rev-vdW-DF2 run on CH₃CHOH adsorbed on Ru(0001) precovered with 1.3 cod per nm², 1.59 nm² cell, cod: 1,5-cyclooctadiene finished: minimum bond length from adsorbed-species carbon to surface ruthenium = 2.16 Å, minimum bond length from adsorbed-species oxygen to surface ruthenium = 2.23 Å, longest C-H bond length in the adsorbate = 1.11 Å, carbon–carbon bond length in the adsorbate = 1.52 Å, C–O bond length in the adsorbate = 1.49 Å, O–H bond length in the adsorbate = 0.98 Å